DFT results

With HISS, we obtain for F on O's site in amorphous In-Ga-Zn oxide (In:Ga:Zn = 5:1:6) (at an O site originally bonded to Zn at 1.99 Å, In at 2.05 Å, Zn at 2.12 Å, In at 2.31 Å, Fermi level at the conduction band minimum, against ½F2 and ½O2) (remark: a learned potential made the glass; not checked against measurements; one site in one model; includes a lasting rearrangement of the glass) an E_form, charge state -1 of 0.95 eV.
With transition-state theory on rev-vdW-DF2//r2SCAN+rVV10, we obtain for the reaction O-H* + Ru(tmm)(CO)3 → O-Ru(CO)3(tmm·H)* (Ru(tmm)(CO)3 = tricarbonyl(trimethylenemethane)ruthenium) at a full inhibitor layer of trimethoxy(propyl)silane (bound by Si(nPr)(OMe)3 + H* → SiC5H13O2* + CH4O; 2.8 per nm²), less one molecule per cell, on amorphous SiO2 with 4.1 OH per nm² (1.45 nm² cell, gas at 10 Pa) (remark: not checked against measurements; an unconfirmed saddle; one patch of a glass that a learned potential made; the slab has a lower form; with estimated vibrations) an activation energy for reaction out of the adsorbed state from the Arrhenius equation at 250 °C of 1.47 eV, a log10 of the rate constant from the adsorbed state in s⁻¹ at 250 °C of -2.1, a log10 of the reverse rate constant in s⁻¹ at 250 °C of 4.8 and a log10 of the one-way (forward) rate per site in s⁻¹ at 250 °C, with no reverse reaction of -9.1.
With DFT (PBEsol), we obtain for hydrogen at the coincidence-lattice interface of ruthenium (0001) with the titanium-terminated (111) face of TiN (1.01 nm² of interface per solute atom, surface cell ratio 16:13, relative rotation 13.9°, residual TiN strain 0.3% / 0.3%) (remark: not checked against measurements; an idealized interface, with no sites tried inside the TiN) a lowest segregation energy, referenced to an interstitial site in bulk Ru (negative values favour segregation) of -0.50 eV.
Calculations on the reaction Si-CH3 + NH3 → Si-NH2 + CH4 of one molecule with one Si-CH3 bond in non-crystalline SiC hydrogenated to 42 at.% H (cell formula Si40C44H60) (at one 1.88 Å bond picked as typical, with the attacked Si bonded to 4 C, and the leaving C to 3 H and 1 Si at angles of 106°, 108° and 120° to the bond, at the transition state) with r2SCAN+rVV10 (remark: the glass is a bond-switching model) yield an imaginary-mode wavenumber with the rest of the host held rigid of 711 cm⁻¹, a Si(attacked)–C(leaving) distance of 2.71 Å, a Si–N distance (attacked atom to the molecule's N) of 1.91 Å, an interatomic distance between the reacting molecule's N and the migrating H of 1.09 Å and a d(C_leaving–H_transferred) of 1.71 Å.
With r2SCAN on r2SCAN+rVV10 geometries, we obtain for a free-standing (011) film of 5 cation layers cut from polar orthorhombic (Pmn21) HfO2 (indexed on a 3.4 × 5.1 × 3.8 Å cell, with 1 × (OH⁻ added on the positive face and H⁺ added on the negative face) per 43 Å² cell, faces named by its polarization as cut) (remark: not checked against measurements; the film left that phase as it relaxed, and what it became depends on the search; rough, as the bare film leaves this phase) an adsorption energy ΔE_ads of H2O on the bare slab, normalized per pair of surface charges added (negative if stabilizing) of 0.005 eV.
With transition-state theory on rev-vdW-DF2//r2SCAN+rVV10, we obtain for the reaction O-H* + Hf(NMe2)4 → O-Hf(NMe2)3* + HNMe2 (Hf(NMe2)4 = tetrakis(dimethylamido)hafnium) at a full inhibitor layer of acetic acid (bound by AcOH + OH* → C2H3O2* + H2O; 4.1 per nm²), less one molecule per cell, on amorphous MoO3 with 4.1 OH per nm² (a model of molybdenum's native oxide) (1.46 nm² cell, gas at 10 Pa) (remark: not checked against measurements; a structure isn't fully relaxed; from a constrained structure, not a true saddle; its electronic state is in doubt; one patch of a glass that a learned potential made; the reference layer relaxed to a lower form; the true top may be higher; with estimated vibrations) an activation energy for reaction out of the adsorbed state from the Arrhenius equation at 250 °C of 0.19 eV, a log10 of the rate constant from the adsorbed state in s⁻¹ at 250 °C of 11.3 and a log10 of the reverse rate constant in s⁻¹ at 250 °C of 3.3.
Calculations on the reaction [C4H9S]* + MoCl5 → Cl* + [C4H9S]MoCl4* at a full inhibitor layer of butanethiol (bound by BuSH → C4H9S* + ½ H2; 5.9 per nm²) on bare Mo(110) surface (in-plane cell area 1.54 nm², pressure of the gas 10 Pa) with transition-state theory on r2SCAN+rVV10 (remark: not checked against measurements; each molecule is taken to wait as the bound ion; from a constrained structure, not a true saddle; the adsorbed precursor is ionized, so this holds only at about one per cell; the rate leaves out the wait in a deeper state, so may be far too fast; the top may be a constrained point on the way into the layer; with estimated vibrations) yield a log10 of the pre-exponential factor for the reaction from the adsorbed state in s⁻¹ at 400 °C of 12.4 and a log10 of the rate constant from the adsorbed state in s⁻¹ at 400 °C of -7.6.
With r2SCAN with HSE06 band edges, we obtain for the F interstitial (F_i) in CuAu-ordered Ga0.5Al0.5As (P-4m2) (chemically ordered alloy, growth conditions giving the lowest formation energy, Δμ(F) = -4.75 eV with respect to elemental F) (remark: a lower state may be missing; not checked against measurements) a ΔEf(q = +1) with the Fermi energy at the VBM of 2.37 eV, a ΔEf(q = -1) with the Fermi energy at the VBM of 2.66 eV and a midgap formation energy of 1.74 eV.
With transition-state theory on r2SCAN+rVV10 with PBEsol's prefactor, we obtain for a single Ru adatom at an Sn-decorated B step of Ru(0001) (triangular microfacet, Sn in every third edge site) (remark: this method missed its lab check on barriers; the program warned about an electronic state; functionals disagree on its spin; the slab's magnetism may be an artefact; the added element's arrangement is assumed) a step-edge diffusion hop rate per path along the lower side of the step at 25 °C of 5.1e-07 s⁻¹, a step-edge diffusion hop rate per path along the lower side of the step at 100 °C of 0.0031 s⁻¹, a step-edge diffusion hop rate per path along the lower side of the step at 250 °C of 62 s⁻¹ and a step-edge diffusion hop rate per path along the lower side of the step at 400 °C of 15000 s⁻¹.
With PBEsol on r2SCAN geometries, we obtain for dissolved Sn in ZrN (Fm-3m) (rich limits set by the pure elements or spontaneous vacancies, ignoring other compounds) (remark: not checked against measurements) an equilibrium Ea for interstitial diffusion from the ground-state site, Zr-rich of 9.54 eV and an equilibrium Ea for interstitial diffusion from the ground-state site, N-rich of 12.52 eV.
Calculations on aqueous [BiCl5(H2O)]²⁻ (octahedral, singlet) with ωB97M-V/SMD//B3LYP-D4 with no outer waters yield a minimum Bi–Cl Wiberg bond order of 0.42, a maximum Bi–Cl bond order (Wiberg) of 0.56 and a Wiberg bond index between bismuth and the aqua ligand of 0.14.
Calculations on an O atom (bonded to 3 Ga; 3.42 Å from the defect) (the higher in coupling of 2 such) at an O vacancy holding one H (charge +1; as H on metal; the missing O was bonded to 2 Ga and 1 Zn; nearest metals Ga at 1.9 Å, Ga at 2.0 Å, Ga at 3.2 Å, Ga at 3.3 Å and Zn at 3.5 Å) in amorphous Ga-Zn oxide (Ga:Zn = 5:1) with HSE06 on r2SCAN geometries (remark: such values missed their lab check; a learned potential made the glass) yield a C_Q (e²qQ/h) of ¹⁷O of 6.54 MHz.
Calculations on the HF-mediated hydrolysis of the Si–Cl bond on halogen-etched silicon in aqueous media (cluster model: Si(SiH3)3–Cl) (3 additional explicit H₂O, etchant at 1 mol L⁻¹, associative reaction path) with ωB97M-V/C-PCM//B3LYP-D4 (remark: this method missed its lab check; the vibrations don't confirm a saddle) yield a first transition-state free energy referenced to the reactants at infinite separation (silicon–oxygen bond formation, 25 °C) of 40.1 kJ/mol.
Calculations on an O atom (bonded to 2 In and 2 Zn; 2.87 Å from the defect) at an O vacancy (charge +2; the missing O was bonded to 2 In and 2 Zn; nearest metals Zn at 2.3 Å, In at 2.5 Å, Zn at 2.6 Å, In at 3.1 Å and In at 3.3 Å) in amorphous In-Ga-Zn-O (In:Ga:Zn = 4:2:3) with HSE06 on r2SCAN geometries (remark: such values missed their lab check; a learned potential made the glass) yield a C_Q (e²qQ/h) of ¹⁷O of 4.20 MHz.
With ωB97M-V//r2SCAN+rVV10 with a CCSD(T) cluster correction, we obtain for the reaction H* + H* → H2(g) (recombinative desorption) at the two atoms of one dimer (Si-H and Si-H) on H-covered Si0.75Ge0.25(001)-(2×1) under −1.0% epitaxial strain, commensurate with Si (surface cell area 2.36 nm²) (remark: not checked against measurements; one random arrangement of the alloy) an E_rxn to fully separated products of 2.23 eV, an energy of reaction to the adsorbed products (desorption not included) of 2.18 eV and a desorption energy E_des (gaseous product) of 0.05 eV.
With RPBE//r2SCAN+rVV10, we obtain for the etch step (*C)3Si(OH) + HBr(g) → (*C)2SiBr(OH) + *CH (HBr breaking the Si-C back bond) on 4H-SiC(0001), with one OH on each top Si atom (0.98 nm² cell) (remark: r2SCAN+rVV10 missed its lab check on barriers; on the hexagonally stacked one of this polytype's two terraces) an E(TS) − E(adsorbed reactants) of 4.23 eV, a saddle-point energy relative to the separated-reactant asymptote of 4.27 eV, an activation energy Ea of the reverse reaction from an intermediate of 0.90 eV and a ΔE‡_overall (maximum of Ej − Ei with state j after state i) of 4.27 eV.